Within r²SCAN, cubic CsNa2Ge17 in Fd-3m is found to have a formation energy of -0.07 eV/atom. Within r²SCAN, VPd12Ga3 in P4/mmm is found to have a formation energy of -0.42 eV/atom. Within r²SCAN, tetragonal V4Pd5 in I4/mmm is found to have a formation energy of -0.24 eV/atom. Cs3NdAs2O6 in P-3m1 was studied in r²SCAN, where its formation energy equals -2.13 eV/atom. BaEuMgBi2 in Cmc21 was studied in r²SCAN+rVV10, where its formation energy equals -1.01 eV/atom. Within r²SCAN, orthorhombic Pd2PtGe in Fmmm is found to have a formation energy of -0.39 eV/atom. tetragonal La3Zn2In in P4/mmm was studied in r²SCAN, where its formation energy equals -0.43 eV/atom. tetragonal Sc2MgPd9 in P4/mmm was studied in r²SCAN, where its formation energy equals -0.73 eV/atom. tetragonal FeCoIr2 in I4/mmm was studied in r²SCAN, where its formation energy equals -0.05 eV/atom. Within r²SCAN, tetragonal LaPtIn6 in P4/mmm is found to have a formation energy of -0.49 eV/atom. Within r²SCAN+rVV10, C10H12ClN3O3S in Cc is found to have a formation energy of -0.24 eV/atom. Within r²SCAN, monoclinic Ti4Mo2Ge3C3 in C2/c is found to have a formation energy of -0.66 eV/atom. monoclinic Na3Ca2USe6 in C2/m was studied in r²SCAN+rVV10, where its formation energy equals -1.75 eV/atom. hexagonal Hf4ZnC2Bi in P-6m2 was studied in r²SCAN, where its formation energy equals -0.63 eV/atom. tetragonal Sr2Rh3ZnSb4 in P-4m2 was studied in r²SCAN, where its formation energy equals -0.71 eV/atom. KNaCaMg5Si8O22F2 in C2 was studied in r²SCAN, where its formation energy equals -3.12 eV/atom. Within r²SCAN, tetragonal Pd5Ag2Sn in I4/mmm is found to have a formation energy of -0.30 eV/atom. Within r²SCAN+rVV10, Cs2Rb2HgSb2 in R-3m is found to have a formation energy of -0.56 eV/atom. Y4CBrCl4 in C2/m was studied in r²SCAN+rVV10, where its formation energy equals -1.98 eV/atom. monoclinic CaLaCuGaO5 in Cm was studied in r²SCAN, where its formation energy equals -2.51 eV/atom. Within r²SCAN, HfZr2Ni2Pd2Sb4 in Pm is found to have a formation energy of -0.64 eV/atom. Within r²SCAN, tetragonal MnAu6In in P4/mmm is found to have a formation energy of -0.16 eV/atom. Ni6Ga5 in C2/m was studied in r²SCAN, where its formation energy equals -0.38 eV/atom. CrTi3Te8 in R-3m was studied in r²SCAN+rVV10, where its formation energy equals -0.70 eV/atom.